## ordered W0.375Mo0.625N [Pmm2, no. 25], Pmm2 ordered phase, 56% dissimilar pairs
PET-OMat-S (machine-learned potential) results
shear modulus (Hill average): 203.8 GPa
Young's modulus (Hill average): 515.9 GPa
energy relative to the Pm order: 0.001 meV/atom
Poisson's ratio (Hill average): 0.266
longitudinal speed of sound in a polycrystal: 7.391 km/s
transverse speed of sound in a polycrystal: 4.175 km/s

## Ca2PbP2 [P-4m2, no. 115]
MACE-MPA-0 (machine-learned potential) results
remark: without LO-TO splitting
highest zone-center phonon frequency: 234 cm⁻¹